amorphous Hf87Mg13 oxide; DFT-r2SCAN (remark: a learned potential made the glass); εs 19.6
(SiO2)0.678(Na2O)0.17(MgO)0.152 glass; r2SCAN with HSE06's shift (remark: a learned potential made the glass); calculated optical gap E_opt from Tauc extrapolation 5.81 eV; refractive index at 633 nm 1.490